First-principles data

OH(ads) on Rh(111) with an initial acetylacetonate coverage of 1.9 per nm², 1.57 nm² cell, acac: acetylacetonate by r²SCAN+rVV10//rev-vdW-DF2 (remark: the same calculation in rev-vdW-DF2 missed its lab check on clean surfaces; the slab's lower magnetic state isn't used) → formation energy (against H2O(g) and H2(g)) -0.29 eV
CH$_3$NCH_ads on tungsten (110) by optB88-vdW//rev-vdW-DF2 (remark: the same calculation in rev-vdW-DF2 missed its lab check) → formation energy (against CH4(g), NH3(g) and H2(g)) 0.38 eV
CH3C(C)CC(CH3)CHO adsorbed on Ru(10-11) by optB88-vdW//rev-vdW-DF2 (remark: the same calculation in rev-vdW-DF2 missed its lab check) → formation energy (against CH4(g), H2O(g) and H2(g)) 4.99 eV
CH$_3$C(CH$_2$)O_ads on molybdenum (110) by rev-vdW-DF2 (remark: this method missed its lab check) → formation energy (against CH4(g), H2O(g) and H2(g)) 0.99 eV